DFT results

| Crystal | Case | Theory | Remark | Result |
|---|---|---|---|---|
| a-MoO3 with 4.1 OH/nm² (Mo native oxide model) | tetrakis(dimethylamido)hafnium adsorbed on a full inhibitor layer of acetic acid (bound by AcOH + OH* → C2H3O2* + H2O; 4.1 per nm²), slab cell with a surface area of 1.46 nm² | transition-state theory on rev-vdW-DF2//r²SCAN+rVV10 | not checked against measurements; a structure isn't fully relaxed; includes a rearrangement of the surface; one patch of a glass that a learned potential made; the reference layer relaxed to a lower form; with estimated vibrations | Arrhenius activation energy of molecular desorption (250 °C) 0.95 eV; log10 of the rate constant of molecular desorption in s⁻¹ (150 °C) 8.6; log10 of the rate constant of molecular desorption in s⁻¹ (250 °C) 10.8; log10 of the rate constant of molecular desorption in s⁻¹ (350 °C) 12.2 |
| a-Si3N4 with 4.3 NH2/nm² and 4.3 NH/nm² | Mo(CO)6 adsorbed on a full inhibitor layer of 1,2,4-triazole (bound by triazole + NH2* → C2H2N3* + NH3; 3.4 per nm²), slab cell with a surface area of 1.16 nm² | transition-state theory on r²SCAN+rVV10 | not checked against measurements; one patch of a glass that a learned potential made; the slab has a lower form; with estimated vibrations | Arrhenius activation energy of molecular desorption (250 °C) 0.55 eV; log10 of the prefactor of molecular desorption in s⁻¹ (250 °C) 16.4; log10 of the rate constant of molecular desorption in s⁻¹ (150 °C) 9.9; log10 of the rate constant of molecular desorption in s⁻¹ (250 °C) 11.1; log10 of the rate constant of molecular desorption in s⁻¹ (350 °C) 12.0 |
| amorphous SiO2 surface bearing 4.1 OH groups per nm² | bis(tert-butylimido)bis(dimethylamido)molybdenum adsorbed on a full inhibitor layer of trimethoxy(propyl)silane (bound by Si(nPr)(OMe)3 + H* → SiC5H13O2* + CH4O; 2.8 per nm²), less one molecule per cell,, slab cell with a surface area of 1.45 nm² | transition-state theory on optB88-vdW//r²SCAN+rVV10 | not checked against measurements; one patch of a glass that a learned potential made; the slab has a lower form; with estimated vibrations | Arrhenius activation energy of molecular desorption (250 °C) 1.25 eV; log10 of the rate constant of molecular desorption in s⁻¹ (150 °C) 4.8; log10 of the rate constant of molecular desorption in s⁻¹ (250 °C) 7.7; log10 of the rate constant of molecular desorption in s⁻¹ (350 °C) 9.6 |
| bare Mo(110) slab | pinacolborane adsorbed, slab cell with a surface area of 1.12 nm² | transition-state theory on rev-vdW-DF2//r²SCAN+rVV10 | this method missed its lab check on desorption | Arrhenius activation energy of molecular desorption (250 °C) 1.80 eV; log10 of the rate constant of molecular desorption in s⁻¹ (150 °C) -3.9; log10 of the rate constant of molecular desorption in s⁻¹ (250 °C) 0.2; log10 of the rate constant of molecular desorption in s⁻¹ (350 °C) 3.0; log10 of the rate constant of molecular desorption in s⁻¹ (450 °C) 4.9 |
| hydroxylated monoclinic ZrO2(-111) facet bearing 4.5 bridging OH groups per square nanometer | H2O adsorbed on a full inhibitor layer of bis(dimethylamino)dimethylsilane (bound by SiMe2(NMe2)2 + H* → SiC4H12N* + C2H7N; 2.3 per nm²), slab cell with a surface area of 1.33 nm² | transition-state theory on ωB97M-V//r²SCAN+rVV10 | r2SCAN+rVV10 missed its lab check on layers' densities and losses | Arrhenius activation energy of molecular desorption (250 °C) 0.96 eV; log10 of the rate constant of molecular desorption in s⁻¹ (150 °C) 5.2; log10 of the rate constant of molecular desorption in s⁻¹ (250 °C) 7.4; log10 of the rate constant of molecular desorption in s⁻¹ (350 °C) 8.8; log10 of the rate constant of molecular desorption in s⁻¹ (450 °C) 9.9 |
| amorphous TiO2 with 4.1 OH per nm² | tetrakis(dimethylamido)titanium adsorbed on a full inhibitor layer of bis(dimethylamino)dimethylsilane (bound by SiMe2(NMe2)2 + H* → SiC4H12N* + C2H7N; 2.0 per nm²), 1.46 nm² cell | transition-state theory on rev-vdW-DF2//r²SCAN+rVV10 | not checked against measurements; one patch of a glass that a learned potential made; with estimated vibrations | Arrhenius activation energy of molecular desorption (250 °C) 0.66 eV; log10 of the rate constant of molecular desorption in s⁻¹ (150 °C) 11.0; log10 of the rate constant of molecular desorption in s⁻¹ (250 °C) 12.5 |
| amorphous HfO2 surface bearing 6.7 OH groups per nm² | (cyclopentadienyl)tris(dimethylamido)hafnium adsorbed on a full inhibitor layer of 2,2,6,6-tetramethyl-3,5-heptanedione (enol) (bound by Hthd + OH* → C11H19O2* + H2O; 1.7 per nm²), less one molecule per cell,, slab cell with a surface area of 1.19 nm² | transition-state theory on HSE06-D3(BJ)//r²SCAN+rVV10 | not checked against measurements; one patch of a glass that a learned potential made; with estimated vibrations | Arrhenius activation energy of molecular desorption (250 °C) 1.23 eV; log10 of the rate constant of molecular desorption in s⁻¹ (150 °C) 4.4; log10 of the rate constant of molecular desorption in s⁻¹ (250 °C) 7.3; log10 of the rate constant of molecular desorption in s⁻¹ (350 °C) 9.2 |
| bare Ru(0001) slab | tetrakis(ethylmethylamido)hafnium adsorbed on a full inhibitor layer of butanal (bound by butanal → C4H7O* + ½ H2; 3.8 per nm²), less one molecule per cell,, slab cell with a surface area of 1.57 nm² | transition-state theory on rev-vdW-DF2//r²SCAN+rVV10 | not checked against measurements; with estimated vibrations | Arrhenius activation energy of molecular desorption (250 °C) 0.85 eV; log10 of the rate constant of molecular desorption in s⁻¹ (150 °C) 10.2; log10 of the rate constant of molecular desorption in s⁻¹ (250 °C) 12.2 |
| bare Cu(111) slab | methoxo(methyl)bis(methylcyclopentadienyl)hafnium adsorbed on a full inhibitor layer of pyridine (bound by pyridine → C5H4N* + ½ H2; 4.7 per nm²), less one molecule per cell,, slab cell with a surface area of 1.48 nm² | transition-state theory on rev-vdW-DF2//r²SCAN+rVV10 | not checked against measurements; with estimated vibrations | Arrhenius activation energy of molecular desorption (250 °C) 0.72 eV; log10 of the rate constant of molecular desorption in s⁻¹ (150 °C) 10.2; log10 of the rate constant of molecular desorption in s⁻¹ (250 °C) 11.9; log10 of the rate constant of molecular desorption in s⁻¹ (350 °C) 13.0 |
| clean TiN(100) | acetone adsorbed, slab cell with a surface area of 1.16 nm² | transition-state theory on rev-vdW-DF2//r²SCAN+rVV10 | not checked against measurements | Arrhenius activation energy of molecular desorption (250 °C) 0.91 eV; log10 of the rate constant of molecular desorption in s⁻¹ (150 °C) 8.0; log10 of the rate constant of molecular desorption in s⁻¹ (250 °C) 10.1; log10 of the rate constant of molecular desorption in s⁻¹ (350 °C) 11.5; log10 of the rate constant of molecular desorption in s⁻¹ (450 °C) 12.5 |
| amorphous Al2O3 surface bearing 7.2 OH groups per nm² | MoCl5 adsorbed on a full inhibitor layer of aniline (bound by aniline + OH* → C6H6N* + H2O; 4.5 per nm²), slab cell with a surface area of 1.11 nm² | transition-state theory on r²SCAN+rVV10 | not checked against measurements; one patch of a glass that a learned potential made; the slab has a lower form; with estimated vibrations | Arrhenius activation energy of molecular desorption (400 °C) 0.50 eV; log10 of the prefactor of molecular desorption in s⁻¹ (400 °C) 16.5; log10 of the rate constant of molecular desorption in s⁻¹ (250 °C) 11.7; log10 of the rate constant of molecular desorption in s⁻¹ (400 °C) 12.8 |
| amorphous Ta2O5 surface bearing 4.7 OH groups per nm² | bis(ethylcyclopentadienyl)ruthenium adsorbed on a full inhibitor layer of butanethiol (bound by BuSH + OH* → C4H9S* + H2O; 3.1 per nm²), slab cell with a surface area of 1.27 nm² | transition-state theory on HSE06-D3(BJ)//r²SCAN+rVV10 | not checked against measurements; one patch of a glass that a learned potential made; the slab has a lower form; with estimated vibrations | Arrhenius activation energy of molecular desorption (250 °C) 0.76 eV; log10 of the rate constant of molecular desorption in s⁻¹ (150 °C) 9.2; log10 of the rate constant of molecular desorption in s⁻¹ (250 °C) 11.0; log10 of the rate constant of molecular desorption in s⁻¹ (350 °C) 12.1 |
| W native oxide, modeled as a-WO3 with 4.1 OH/nm² | MoO2Cl2 adsorbed on a full inhibitor layer of acetic acid (bound by AcOH + OH* → C2H3O2* + H2O; 3.4 per nm²), slab cell with a surface area of 1.46 nm² | transition-state theory on r²SCAN+rVV10 | not checked against measurements; one patch of a glass that a learned potential made; with estimated vibrations | Arrhenius activation energy of molecular desorption (400 °C) 0.85 eV; log10 of the prefactor of molecular desorption in s⁻¹ (400 °C) 17.9; log10 of the rate constant of molecular desorption in s⁻¹ (250 °C) 9.7; log10 of the rate constant of molecular desorption in s⁻¹ (400 °C) 11.5; log10 of the rate constant of molecular desorption in s⁻¹ (550 °C) 12.7 |
| bare W(110) slab | 1,2,4-triazole adsorbed, slab cell with a surface area of 1.13 nm² | transition-state theory on optB88-vdW//r²SCAN+rVV10 | not checked against measurements | Arrhenius activation energy of molecular desorption (250 °C) 2.04 eV; log10 of the rate constant of molecular desorption in s⁻¹ (150 °C) -5.6; log10 of the rate constant of molecular desorption in s⁻¹ (250 °C) -0.9; log10 of the rate constant of molecular desorption in s⁻¹ (350 °C) 2.2; log10 of the rate constant of molecular desorption in s⁻¹ (450 °C) 4.5 |
| amorphous InGaZnO4 with 6.9 OH per nm² | HfCl4 adsorbed on a full inhibitor layer of butanethiol (bound by BuSH + OH* → C4H9S* + H2O; 5.2 per nm²), less one molecule per cell,, 1.16 nm² cell | transition-state theory on rev-vdW-DF2//r²SCAN+rVV10 | not checked against measurements; one patch of a glass that a learned potential made; the slab has a lower form; with estimated vibrations | Arrhenius activation energy of molecular desorption (250 °C) 0.65 eV; log10 of the rate constant of molecular desorption in s⁻¹ (150 °C) 11.3; log10 of the rate constant of molecular desorption in s⁻¹ (250 °C) 12.8 |
| bare Co(0001) slab | bis(ethylcyclopentadienyl)ruthenium adsorbed on a full inhibitor layer of acetylacetone (enol) (bound by Hacac → C5H7O2* + ½ H2; 2.7 per nm²), slab cell with a surface area of 1.47 nm² | transition-state theory on rev-vdW-DF2//r²SCAN+rVV10 | not checked against measurements; with estimated vibrations | Arrhenius activation energy of molecular desorption (250 °C) 0.55 eV; log10 of the rate constant of molecular desorption in s⁻¹ (150 °C) 11.7; log10 of the rate constant of molecular desorption in s⁻¹ (250 °C) 13.0 |